{"formula": "Co segregated to the coincidence interface between Mo(110) and TiN(001)", "case": "one solute atom per 0.84 nm², matched at 12:10 surface cells, rotated by 26.2°, TiN strained by -1.9% and -4.1%", "xc": "r2SCAN", "remark": "this method missed its lab check; an idealized interface, with no sites tried inside the TiN; the fracture surfaces are metastable", "Rice-Wang embrittlement energy per solute atom, signed negative for embrittlers and positive for cohesion enhancers, solute ending up on the TiN fracture surface [eV]": 3.23, "ΔW_sep (solute on the TiN fracture surface) [J m-2]": 0.61}
{"formula": "Cr at the Cu(111)/TaN(0001) coincidence interface with N-terminated WC-type TaN", "case": "one solute atom per 0.66 nm², matched at 4:3 surface cells, rotated by 30°, TaN strained by -0.6% and -0.6%", "xc": "RPBE", "remark": "the same calculation in r2SCAN missed its lab check; an idealized interface, with no sites tried inside the TaN; the two sides sheared, so it depends on the coverage; the fracture surfaces are metastable", "Rice-Wang embrittlement energy per solute atom, signed negative for embrittlers and positive for cohesion enhancers, solute ending up on the TaN fracture surface [eV]": -0.36}
{"formula": "Mn substituting for Si at the coincidence interface of tetragonal MoSi₂(110) with Ta-terminated WC-type TaN(0001)", "case": "one solute atom per 0.71 nm², matched at 4:9 surface cells, rotated by 0.1°, TaN strained by 2.8% and 2.5%", "xc": "r2SCAN", "remark": "this method missed its lab check; an idealized interface, with no sites tried inside the TaN; the host has moments that may be an artifact; the conductor would break within itself first", "Rice-Wang embrittlement energy per solute atom, signed negative for embrittlers and positive for cohesion enhancers, solute ending up on the MoSi₂ fracture surface [eV]": -0.33, "ΔW_sep (solute on the MoSi₂ fracture surface) [J m-2]": -0.07}
{"formula": "Ni segregated to the coincidence interface between Cu(001) and TiN(001)", "case": "one solute atom per 0.83 nm², matched at 13:9 surface cells, rotated by 33.7°, TiN strained by 1.5% and 1.5%", "xc": "PBEsol", "remark": "the same calculation in r2SCAN missed its lab check; an idealized interface, with no sites tried inside the TiN", "effect of solute on work of separation, per solute atom, Rice-Wang (positive = cohesion-enhancing, negative = embrittling), Cu-side fracture surface carrying the solute [eV]": 0.62}
{"formula": "Al substituting for Si at the coincidence NiSi₂–α-quartz interface (Si-terminated NiSi₂(111), O-terminated SiO₂(0001))", "case": "one solute atom per 0.88 nm², matched at 7:4 surface cells, rotated by 19.1°, SiO2 strained by 2.4% and 2.4%", "xc": "PBEsol", "remark": "the same calculation in r2SCAN missed its lab check; an idealized interface, with no sites tried inside the SiO2; the partner has distorted; the conductor would break within itself first; the bare oxygen-rich face may have a lower form", "Rice-Wang embrittlement energy per solute atom, signed negative for embrittlers and positive for cohesion enhancers, solute ending up on the NiSi₂ fracture surface [eV]": 0.57}
{"formula": "Sn segregated to the coincidence interface between W(001) and TiN(001)", "case": "one solute atom per 0.80 nm², matched at 8:9 surface cells, rotated by 45°, TiN strained by -0.2% and -0.2%", "xc": "RPBE", "remark": "the same calculation in r2SCAN missed its lab check; an idealized interface, with no sites tried inside the TiN", "Rice-Wang embrittlement energy per solute atom, signed negative for embrittlers and positive for cohesion enhancers, solute ending up on the TiN fracture surface [eV]": 0.67}
{"formula": "Ta at the coincidence interface of Ir(111) with Ta-terminated WC-type TaN(0001)", "case": "one solute atom per 1.02 nm², matched at 16:13 surface cells, rotated by 13.9°, TaN strained by 2.7% and 2.7%", "xc": "PBEsol", "remark": "the same calculation in r2SCAN missed its lab check; an idealized interface, with no sites tried inside the TaN; the conductor would break within itself first", "Rice-Wang embrittlement energy per solute atom, signed negative for embrittlers and positive for cohesion enhancers, solute ending up on the TaN fracture surface [eV]": 3.49}
{"formula": "Ti substituting for Mo at the (114)[1-10] symmetric tilt grain boundary in C11b MoSi2", "case": "one solute atom per 0.81 nm²", "xc": "r2SCAN", "remark": "not checked against measurements; the host has moments that may be an artifact; the fracture surfaces are metastable", "Rice-Wang change in cleavage work per impurity atom (negative when embrittling), impurity at its minimum-energy site on either cleaved surface [eV]": -0.35, "work of separation with solute minus that without, per area (solute at the most stable site of either fracture surface) [J m-2]": -0.07, "fracture-surface segregation energy, lowest over the sites of both surfaces, relative to substitutional solute in bulk MoSi₂ (negative = attractive) [eV]": -1.04}